Formula	Space group	System	Method	Remark	E$_{vac}$ − E$_F$ [eV]
tetragonal SrPd$_2$Sb$_2$ (100)	P4/nmm	9.3 Å film	HSE06	-	4.0
Rh$_2$Pd$_3$	-	(0001) slab, about 11 Å thick ({111} on the underlying cubic axes), with Co for the outermost Rh	HSE06	-	4.4
tetragonal La$_2$Sc$_2$Sb$_2$P (100)	I4/mmm	9.6 Å film	r2SCAN	-	3.2
tetragonal scandium monotelluride (110)	P4/nmm	14.1 Å film	BEEF-vdW	-	3.7
tetragonal YRhAu$_2$ (100)	I$\bar{4}$m2	12.5 Å film	r2SCAN	-	3.8
orthorhombic NiCu$_5$Al$_6$ (010)	Cmmm	18.5 Å film	r2SCAN	doubtful: the k-mesh, or the interpolation on it, may be too coarse	4.7
Zr$_3$Ta$_2$C$_5$	-	(100) slab, about 14 Å thick ({211} on the underlying cubic axes), with Al for the outermost Ta	r2SCAN	-	5.1
WTi$_2$O$_6$	-	(10$\bar{1}$0) slab, about 13 Å thick (on the ordered crystal's own axes), with Nb for the outermost Ti	HISS	doubtful: this k-mesh is coarse for a metal	3.0